First-principles data

Crystal  Symmetry  System  Theory  Remark  Result  expt.
Ga₂AlPSb₂  P3m1  -  r²SCAN  -  average DOS within approximately ±0.2 eV of the Fermi level 0.029 states/eV per atom  -
AuSbTe2  R3m  -0.5% biaxial strain in the (0001) plane  GGA-PBE  -  average DOS within approximately ±0.2 eV of the Fermi level 0.601 states/eV per atom; average vF 8.005 10⁵ m/s; mean biaxial stress (tension positive) -0.174 GPa  -
TaWS₄  P6̄m2  (0001)-plane biaxial strain: -2%  rev-vdW-DF2  -  average DOS within approximately ±0.2 eV of the Fermi level 0.389 states/eV per atom; strain energy 13.75 meV/atom; mean biaxial stress (tension positive) -6.042 GPa  -
Ta₂SiGe  Pmm2  +1% uniaxial strain parallel to [010]  GGA-PBE  -  average DOS within approximately ±0.2 eV of the Fermi level 0.361 states/eV per atom; average vF 6.884 10⁵ m/s  -
TiTaC2  Pmmn  -  LDA  -  average DOS within approximately ±0.2 eV of the Fermi level 0.305 states/eV per atom  -
Pt₂NiGe₂  Amm2  -0.5% uniaxial strain parallel to [100]  r²SCAN  -  average DOS within approximately ±0.2 eV of the Fermi level 0.414 states/eV per atom  -
TiNi2Al  Fm-3m  -  GGA-PBEsol  -  average DOS within approximately ±0.2 eV of the Fermi level 0.855 states/eV per atom; average vF 3.083 10⁵ m/s; G_VRH 71.22 GPa; aggregate Young's modulus Y (VRH) 188.9 GPa; C11 233.5 GPa; C12 154.6 GPa  TiNi2Al (phase not stated): Young's modulus 262.3 GPa (reaction phase in brazed joint, nanoindentation)
Li₆CSe  P6̄m2  P = 3 GPa  RPBE  -  average DOS within approximately ±0.2 eV of the Fermi level 0.104 states/eV per atom  -
WZrSe₂Te₂  P3m1  keeping the WMoSe₂Te₂ lattice  r²SCAN  -  average DOS within approximately ±0.2 eV of the Fermi level 0.418 states/eV per atom  -
MnCrS₂Br₂  -  isolated sheet  GGA-PBEsol  -  average DOS within approximately ±0.2 eV of the Fermi level 0.429 states/eV per atom; highest spin moment of any atom 3.417 μ_B  -
SnSbCl  P3m1  P = 4 GPa  r2SCAN+D3(BJ)  doubtful  average DOS within approximately ±0.2 eV of the Fermi level 0.175 states/eV per atom  -
YNbSe₂Te₂  P6̄m2  P = 8 GPa  LDA  -  average DOS within approximately ±0.2 eV of the Fermi level 0.931 states/eV per atom  -
Ti₃NbC₄  P4̄3m  -  LDA  -  average DOS within approximately ±0.2 eV of the Fermi level 0.408 states/eV per atom  -
RuNbO₄  Cmmm  P = 5 GPa  GGA-PBEsol  -  average DOS within approximately ±0.2 eV of the Fermi level 0.647 states/eV per atom; highest spin moment of any atom 0.000 μ_B  -
CuCl₂  P4/mmm  -  LDA  doubtful  average DOS within approximately ±0.2 eV of the Fermi level 0.586 states/eV per atom  -
Nb  Im-3m  -  r²SCAN  -  average DOS within approximately ±0.2 eV of the Fermi level 1.446 states/eV per atom; average vF 5.843 10⁵ m/s  -